Computed values

At the DFT (r2SCAN) level, TaNb4 (C2/m) shows a ⟨d⟩ from the Ta site to its 8 NNs of 2.866 Å.